Simulation summary

At the r2SCAN+rVV10 level, the band of the Si-I stretch of I bonded to Si (mixed with the skeletal bend at SiH2 bonded to I and O; one mode per cell) at the reacting site before the step O-SiH2I* + H2O → O-SiH2(OH)* + HI (earlier: SiH2I2 binds at O-H and loses I as HI) on α-cristobalite SiO₂(101) surface with 4.9 single silanol groups per nm² (1.6 nm² cell) (remark: less sure, as it couples to atoms that were held) shows a share of the named motion in the band of 58 %.
At the r2SCAN+rVV10 level, the band of the bend of SiH bonded to B and two Si (mixed with the rock of BH2 bonded to two Si; the higher in wavenumber of 2 such; one mode per cell) at the reacting site after the step BH3(g) + H* → BH2* + H2(g) (at a surface Si atom) on H-covered Si(001)-2×1 (2.4 nm² cell) (remark: the product may have lower forms) shows a share of the named motion in the band of 73 %.